## Au3CuNi2Sn6 in P-31m, No. 162, Zn_Au (next to 2 Ni and 6 Sn), site fraction 1/9
DFT-HSE06 results
DOS near EF (about ±0.4 eV): 0.315 states/eV per atom

## Al3As4In2P in Cm, No. 8
HSE12 results
computed energy gap: 2.09 eV

## CrRu5Si4 in P4/mmm, No. 123, (110)-oriented surface, film thickness 8.2 Å
DFT-HSE06 results
remark: not the ground state
vacuum work function: 4.76 eV

## CaInMg in P31m, No. 157, Ca_Mg^0, 27-atom simulation cell, with respect to the elemental phases
DFT-PBEsol results
defect formation enthalpy ΔHf: 0.16 eV

## Pt2Ta5W in P-4m2, No. 115
PET-OMAD-S (machine-learned potential) results
shear sound speed (polycrystalline): 2.258 km/s
θD from the mean sound velocity: 295.1 K

## AgSr5Zn4 in P4/mmm, No. 123
DFT-r2SCAN results
DOS near EF (about ±0.2 eV): 0.693 states/eV per atom

## Y2PdGa2 in C2/m, Zn substituting for Ga (4-fold site), 8.33% Zn
DFT-HSE06 results
DOS near EF (about ±0.4 eV): 0.535 states/eV per atom

## La3RuTe in C2/m, (010) surface, 6.5 Å film
DFT-HSE06 results
DOS near EF (about ±0.2 eV): 0.737 states/eV per atom

## AcScO3 in Imma, Zr substituting for Ac, 1 in 8
DFT-r2SCAN results
a-axis length: 5.798 Å
b lattice parameter: 8.154 Å
lattice constant c: 5.792 Å
mean distance between the dopant and its 5 nearest neighbours: 2.258 Å
lattice volume change on a per-atom basis: -1.277 %

## AlFeNi4 in C2/m, No. 12, (100)-oriented surface, film thickness 7.6 Å
PBEsol+DMFT results
largest paramagnetic-state d-shell local moment at long times: 2.220 Bohr magnetons
max. instantaneous d moment: 2.563 Bohr magnetons

## YPdNiIn in F-43m
DFT-PBEsol results
softest optical mode frequency at q = 0 (negative if unstable): 86.05 cm⁻¹

## WO2F2, sheet
HISS results
computed HOMO-LUMO gap: 2.323 eV